| Formula | Symmetry | Case | Method | Remark | Result |
|---|---|---|---|---|---|
| Y$_2$Pt$_3$AgGe$_4$ | No. 115 | neutral Y on the Pt site (5-fold site), simulation box of 30 atoms | rMS-RPBEl | - | density of states within about 0.4 eV of the Fermi energy 0.391 states/eV per atom |
| CaAl$_2$Te$_4$ | No. 125 | - | HSE03 | - | theoretical lowest direct band-gap energy E$_{dir}$ 1.873 eV; hole effective mass (harmonic mean over directions) 0.478 m0 |
| MnPt$_2$Al | No. 123 | (110) slab, film thickness 8.0 Å | HSE06 hybrid DFT | not the ground state | DOS spin polarization near E$_F$ 0.79 %; largest local spin magnetic moment μ$_{spin}$ 4.540 μB |
| Y$_4$IrIn | No. 216 | Ag at the Ir position, 1 out of 4 | GGA-PBEsol | - | substitutional energy 1.50 eV |
| Cu$_6$Zn$_6$In | No. 12 | neutral Cu monovacancy (site 2 of 2), 26-atom supercell, referenced to the pure elements | HSE06 hybrid DFT | doubtful: it includes the strain energy of another functional's geometry | defect formation enthalpy ΔH$_f$ 0.89 eV |
| YZn$_3$ | No. 62 | (001) slab, film thickness 14.9 Å | DFT-LDA | - | density of states within about 0.2 eV of the Fermi energy 0.622 states/eV per atom |
| Cd$_2$Hg$_2$Se$_3$Te | No. 1 | Bi at the Hg position (next to 2 Se and 2 Te), 1 out of 8 | PET-OMat-S (machine-learned potential) | - | substitutional energy 0.42 eV |
| Ga$_2$NP | No. 8 | Cd at the Ga position (site 1 of 6), 1 out of 12 | DFT-LDA | - | theoretical gap between the highest occupied and lowest unoccupied levels 0.000 eV |